According to a learned potential, on a structure that the potential relaxed and DFT didn't, KNa₂Be₃P₃ (C2/m) has a V_MLIP (MLIP-relaxed geometry, not DFT-relaxed) of 20.26 Å^3/atom, a ΔE_f with both energy and relaxation from an ML potential instead of DFT of -0.502 eV per atom and a ΔE_MLIP vs. competing phases (MLIP-relaxed, not DFT-relaxed) of 68 meV/atom.

According to r2SCAN meta-GGA, HfOs2 (P63/mmc) has an E_f of -0.4 eV per atom.

According to the learned potential PET-OMATPES, at its own relaxed structure and not DFT's, La₂U₂O₉ (P3̄m1) has a V_0 (MLIP-relaxed structure) of 15.32 Å^3/atom, a formation energy ΔE_f with structures relaxed and evaluated by a machine-learned interatomic potential of -3.309 eV per atom and a MLIP energy above competing phases (MLIP-relaxed structures) of 254 meV/atom.

At the r2SCAN meta-GGA level, U₂BN (R3̄m) shows a density of 14.80 g cm⁻³, a crystal binding energy relative to isolated atoms of 6.35 eV per atom and a density of states at the Fermi energy of 1.117 per eV per atom.

At the HSE06 hybrid DFT level, Cs2Cu3ZrF12 (R-3m) shows a calculated band gap E_g of 4.7 eV.

At the r2SCAN meta-GGA level, Ba₂Pd₁₂In₅ (R3̄m) shows a net magnetic moment μ of 0.0 μ_B/atom.

At the DFT (PBE) level, LaOs₂Si₂ (I4/mmm) shows an atomic volume of 18 Å^3/atom.

According to r2SCAN meta-GGA, Mg₃AlN₃ (R3m) has an E_f of -1.1 eV per atom.